Calculated properties

Formula & System & Functional & Remark & NQCC C_Q for ¹⁷O [MHz] \\
\hline
amorphous InGaZnO4 (cooled at 270 K/ps) & O atom (bonded to 1 In, 1 Ga and 1 Zn; 3.62 Å from the defect) at an O vacancy holding two H (charge 0; as two H on metals; the missing O was bonded to 3 Zn; nearest metals Zn at 1.6 Å, Zn at 2.1 Å, Zn at 2.3 Å, Zn at 3.1 Å and In at 3.7 Å) & LAK on r²SCAN geometries & such values missed their lab check; a learned potential made the glass & 3.40 \\